First-principles data

MoSi2-type Hf2Cu by r²SCAN0 => unit cell dimension a 3.165 Å, lattice constant c 11.271 Å; vs experiment: a = 3.17, c = 11.133 Å (MoSi2 type)